DFT results

PBE predicts that rhombohedral CHfNTi [R3m] (uniaxial strain ∥ [1-100]: +1.2%) has a mean density of states in a window of roughly ±0.2 eV centred on E_F of 0.310 states/eV per atom, an average v_F of 6.338 10⁵ m/s, an E(ε) − E(0) of 2.176 meV/atom and a σ_uniaxial (tensile > 0) of 5.145 GPa.